Compound & Space group & System & Theory & Remark & Result \\
\hline
Sr4BiBr5 & #12 & - & MGGAC & - & me* 0.49 mₑ \\
CdTiO3 & #26 & - & r2SCAN & - & unit-cell edge length a 7.612 Å; unit-cell edge length b 5.321 Å; c 5.443 Å \\
Ta2MoSe4Te2 & #156 & - & r2SCAN+rVV10 & - & unit-cell edge length a 3.474 Å; c 20.71 Å \\
Ti2Ta2Co & #139 & - & WC & - & electron spin polarization in an energy window around EF -1.50 %; maximum atom-resolved spin moment 0.417 μ_B \\
CrNi4 & #87 & - & optB88-vdW & doubtful: it includes the strain energy of another functional's geometry & E_form -0.02 eV per atom \\
Ba2CdSe3 & #62 & bismuth atom occupying a cadmium lattice site, substitution level 1/8 & HSE06 & - & calculated largest spacing between adjacent energy levels near the Fermi level 1.795 eV; calculated energy of the lowest unoccupied state relative to the highest occupied state 0.000 eV \\
Pd8BiP3 & Cm & - & r2SCAN & - & avg. distance from P to its 6 NNs 2.419 Å; avg. distance from Bi to its 6 NNs 2.820 Å \\
V2MoO6 & #136 & - & r2SCAN & - & average DOS within approximately ±0.4 eV of the Fermi level 0.604 states/eV per atom \\
BeOsSi & #107 & - & PET-OMat-S+D3(BJ) (machine-learned potential) & - & atomic volume 11.2 Å³/atom \\
Ba5Cr5O14 & #164 & arsenic atom occupying an oxygen lattice site (2-fold site), substitution level 1/14 & WC & not the ground state; doubtful: it includes the strain energy of another functional's geometry & substitution energy E_sub 4.35 eV \\
FrLuS2 & #166 & (11-20) surface plane, 6.0-Å-thick slab & r2SCAN & - & EA 1.81 eV \\
Ba2SnBiO6 & #225 & arsenic atom occupying a tin lattice site, substitution level 1/4 & r2SCAN-L & - & average DOS within approximately ±0.4 eV of the Fermi level 0.074 states/eV per atom \\
NaAgF2 & R-3m & (010) surface, 9.8 Å film & r2SCAN & - & surface energy γ 0.34 J/m² \\
Hf3S5Te & #156 & selenium atom occupying a tellurium lattice site, substitution level 1/4 & rVV10 & - & substitution energy E_sub -0.86 eV \\
MnFe3Co2 & #65 & (010) surface plane, 11.9-Å-thick slab & PBEsol+DMFT & - & largest lasting magnetic moment of any d shell in the paramagnetic regime 2.659 μ_B; maximum equal-time d-shell moment 3.075 μ_B \\
H2CuSeO5 & #2 & neutral oxygen vacancy defect (site 5 of 5), cell size N_atoms = 36 & TASK & - & total spin magnetic moment of the cell 3.997 μ_B; maximum atom-resolved spin moment 0.735 μ_B \\
In2Al3PAs4 & #8 & - & HSE12 & - & calculated min. direct gap 2.117 eV \\
ScPd4Au3 & #139 & - & SevenNet-0 (machine-learned potential) & - & atomic volume 16.7 Å³/atom \\
KScTi2O6 & #15 & - & PBEsol & - & transverse acoustic velocity vT in polycrystalline form 2.943 km s⁻¹; θD from the mean sound velocity 392.3 K \\
PrRu2P2 & #139 & - & OFR2 & - & average DOS within approximately ±0.2 eV of the Fermi level 0.694 states/eV per atom; electron spin polarization in an energy window around EF 39.19 %; maximum atom-resolved spin moment 1.906 μ_B \\
Nb5Mo3 & #123 & - & PBEsol & - & elastic stiffness c33 367.9 GPa; elastic stiffness c44 56.53 GPa; Poisson's ratio (Hill) 0.345; longitudinal acoustic velocity (polycrystalline average) 5.819 km s⁻¹; transverse acoustic velocity vT in polycrystalline form 2.829 km s⁻¹; θD from the mean sound velocity 371.1 K \\
Fe2Sb3 & #167 & (10-11) surface plane, 7.8-Å-thick slab & HISS & doubtful & WF 4.67 eV \\
NiCu5Al4 & #8 & - & PBEsol & - & E_form -0.23 eV per atom \\
Zr3NbBi & C2/m & (100) surface, 10.9 Å film & r2SCAN & - & surface energy γ 1.66 J/m² \\
Al2SeSTe & #9 & - & r2SCAN & doubtful & me* 0.45 mₑ \\
MgAl2GeN4 & #121 & (100) surface plane, 11.3-Å-thick slab & PBEsol & - & surface energy γ 3.60 J/m² \\
MgCd3Zn2S6 & #157 & (10-10) surface plane, 12.0-Å-thick slab & HSE12 & - & calculated min. direct gap 3.478 eV \\
Mg2Cd4S5Se & #8 & neutral sulfur vacancy defect (site 3 of 5), cell size N_atoms = 36 & LDA & - & calculated largest spacing between adjacent energy levels near the Fermi level 1.838 eV; calculated energy of the lowest unoccupied state relative to the highest occupied state 1.838 eV \\
Co5Se8 & #119 & neutral cobalt vacancy defect (6-fold site), cell size N_atoms = 26 & HISS & - & average DOS within approximately ±0.4 eV of the Fermi level 0.228 states/eV per atom \\
Sc4ZrNi5 & #123 & - & PBEsol & - & average DOS within approximately ±0.2 eV of the Fermi level 0.807 states/eV per atom \\
Ti4Pt3NiGe4 & #115 & antimony atom occupying a germanium lattice site (4-fold site), substitution level 1/16 & r2SCAN & - & substitution energy E_sub 0.77 eV \\
Co3PtPd2 & - & (100) film, about 11 Å thick (on the ordered crystal's own axes) & optB88-vdW & - & magnetization M 1.08 μ_B/atom \\